DFT results

Heusler Ni₂LiGe was studied in PBEsol, where its density of states within about 0.2 eV of the Fermi level equals 0.622 states/eV per atom, its mean Fermi velocity equals 4.826 10⁵ m/s, its shear modulus (Hill average) equals 46.99 GPa, its Young's modulus (Hill average) equals 127.7 GPa, its elastic constant C11 equals 164.8 GPa and its elastic constant C12 equals 144.4 GPa.

half-Heusler NiYSb was studied in TASK, where its theoretical band gap equals 0.5 eV.

Within r2SCAN, K₂CsP (space group Fm3̄m) is found to have a volume of 34 Å³/atom.

Hf (space group Fm-3m) was studied in r2SCAN, where its resistivity at 300 K equals 30 μΩ cm. Measurements on Hf (hcp, P63/mmc) find a resistivity of 29.6 μΩ cm.